Simulation summary

Ag2 Ca2 O5 Si1 (space group Ama2); r2SCAN; mass per unit volume: 4.38 g cm⁻³; formation energy with respect to competing phases: 34 meV/atom; cohesive energy per atom: 5.22 eV atom⁻¹